When the (101) surface of tetragonal CaAgF4 (space group I41/a, no. 88) (film thickness 9.9 Å) is calculated with PBEsol (remark: doubtful: the cells may differ in a second way, such as a distortion that only some of them made, so their differences needn't come from the stated change), the surface energy γ is 0.11 J/m2.